DFT results

| compound | space group | case | functional | remark | result | measured |
|---|---|---|---|---|---|---|
| trigonal Mo3SnS7Te | P3m1 | +1% strain applied along the [1-100] axis | r2SCAN+rVV10 | - | calculated energy band gap 0.00 eV | - |
| monoclinic TaNb3Pt | Cm | - | r2SCAN | - | mean interatomic distance between tantalum and its 14 nearest neighbouring atoms 3.015 Å; mean interatomic distance between niobium and its 14 nearest neighbouring atoms 3.016 Å | - |
| SrCa2Al | P4/mmm | - | PET-OMat-S (machine-learned potential) | - | polycrystalline shear modulus in the Voigt-Reuss-Hill approximation 13.34 GPa; E_Hill 32.93 GPa; c11 38.10 GPa; c12 8.37 GPa; c13 15.87 GPa; c33 29.76 GPa | - |
| cubic Hf3ZrRu4Sb4 | P-43m | - | PET-MAD-S 1.6 (machine-learned potential) | - | S-wave velocity of the polycrystalline material 1.895 km s⁻¹; Debye temperature derived from elastic moduli 230.8 K | - |
| tetragonal SrRhAl4Si2 | P4/mmm | - | PET-OMAD-S (machine-learned potential) | - | c44 60.64 GPa; Poisson's ratio (Hill) 0.252; longitudinal acoustic velocity (polycrystalline average) 6.064 km s⁻¹; S-wave velocity of the polycrystalline material 3.492 km s⁻¹; Debye temperature derived from elastic moduli 439.3 K | - |
| rhombohedral Pb2Cd2S3Se | R-3m | - | HSE06 | - | average volume per atom 23.9 Å^3/atom | - |
| monoclinic Ga4SeS3 | Cm | - | LDA | - | ΔHf -0.71 eV atom⁻¹ | - |
| HfWTiN3 | P-3m1 | - | PBEsol | - | c33 438.5 GPa; c44 219.6 GPa; Poisson's ratio (Hill) 0.310; longitudinal acoustic velocity (polycrystalline average) 6.380 km s⁻¹; S-wave velocity of the polycrystalline material 3.349 km s⁻¹; Debye temperature derived from elastic moduli 514.1 K | - |
| triclinic MgCdSi2SbP3 | P1 | - | r2SCAN | - | conduction-band effective mass 0.33 m_e | - |
| tetragonal Y2NBi | P4/nmm | +1% (110) biaxial strain | HSE06 | - | average volume per atom 23.7 Å^3/atom | - |
| trigonal Sn2GeS3Se3 | P3m1 | - | r2SCAN+D3(BJ)-ATM | - | calculated Eg (direct) 0.912 eV | - |
| tetragonal YCuSn | P4/nmm | - | HSE06 | without LO-TO splitting | top zone-centre optical mode 188 cm⁻¹ | - |
| rhombohedral CdSnO3 | R-3c | - | r2SCAN | - | calculated density 7.532 g/cm3; average nearest-neighbor distance 2.086 Å; a 5.554 Å; unit-cell parameter c 13.82 Å; minimum distance from Sn to any other atom 2.063 Å | CdSnO3 (perovskite type, Pnma): density 7.615 g/cm³ (X-ray cell volume) |
| orthorhombic Rb3AuBr2 | Immm | - | HSE06 | - | calculated density 3.902 g/cm3; average nearest-neighbor distance 3.488 Å; a 4.963 Å; b 7.030 Å; unit-cell parameter c 14.96 Å; average of the 6 shortest interatomic distances from the Br site 3.501 Å | - |
| ZrGeO4 | I41/amd | -0.5% biaxial strain in the (001) plane | HSE06 | - | calculated Eg (direct) 6.324 eV | - |
| trigonal As5P3 | P3m1 | +3% strain applied along the [11-20] axis | HSE06+D3(BJ) | - | average volume per atom 21.3 Å^3/atom | - |
| MoReS3Se | P3m1 | - | rVV10 | - | K0 52 GPa | - |
| SrMg2SbBi | P3m1 | - | PBEsol | - | K0 39 GPa | - |
| tetragonal LaYGa2 | P4/mmm | - | LDA | - | density of states N(E) averaged over approximately EF ± 0.2 eV 0.570 states/eV per atom; average vF 3.981 10⁵ m/s | - |
| tetragonal SrMg5N2Sb2 | I4/mmm | - | HSE06 | doubtful: the cell and its end members may not have kept one structure | energy relative to the composition-weighted average of Sr3NSb and Mg3NSb in their Pm-3m forms 77.05 meV atom⁻¹ | - |
| orthorhombic GeAsSe | Pnna | -1.5% (001) biaxial strain | r2SCAN+D3(BJ) | without LO-TO splitting | top zone-centre optical mode 331 cm⁻¹ | - |
| SnPb3S8 | R-3 | - | LDA | doubtful: the gap is so narrow that the bands may be inverted | conduction-band effective mass 0.65 m_e | - |
| trigonal Cd3MgS3Te | P3m1 | - | HISS | - | calculated energy band gap 1.38 eV | - |
| SrPbSe2 | P4/mmm | - | r2SCAN | doubtful | ⟨ε∞⟩ 10.01; mean long-wavelength refractive index 3.164 | - |